Relaxed structures from a DFT study of a free-standing 0.87 nm diameter [2-1-10] nanowire of Ti (P63/mmc); 10 atoms per repeat

They can include metastable forms, forms that only their symmetry keeps from distorting, and reference structures, such as a clean host or a free molecule. Many lattices were held, and may come from another functional.

A wire (10 Ti atoms), relaxed in PBEsol:
10
Lattice="2.9357 0 0 0 19.1 0 0 -9.55 16.5411" pbc="T F F"
Ti 0 4.971 4.936
Ti 1.468 2.801 4.974
Ti 0 2.191 7.145
Ti 1.468 4.586 7.147
Ti 0 6.834 7.134
Ti 1.468 2.716 9.407
Ti 0 4.964 9.394
Ti 1.468 7.359 9.396
Ti 1.468 4.579 11.605
Ti 0 6.749 11.568

A wire (10 Ti atoms), relaxed in r2SCAN:
10
Lattice="2.9357 0 0 0 19.1 0 0 -9.55 16.5411" pbc="T F F"
Ti 1.467 2.796 4.936
Ti 2.935 5.001 4.887
Ti 0 2.118 7.147
Ti 1.468 4.571 7.13
Ti 0 6.869 7.117
Ti 1.468 2.681 9.424
Ti 0 4.978 9.41
Ti 1.468 7.432 9.394
Ti 0 6.755 11.606
Ti 1.468 4.548 11.654

A wire (10 Ti atoms), relaxed in r2SCAN:
10
Lattice="2.9357 0 0 0 19.1 0 0 -9.55 16.5411" pbc="T F F"
Ti 1.467 2.736 4.922
Ti 2.935 5.084 4.914
Ti 2.935 1.994 7.076
Ti 1.468 4.442 7.132
Ti 0 6.816 7.086
Ti 0 5.107 9.41
Ti 1.468 2.733 9.455
Ti 1.468 7.556 9.464
Ti 1.468 4.467 11.628
Ti 0.001 6.815 11.619
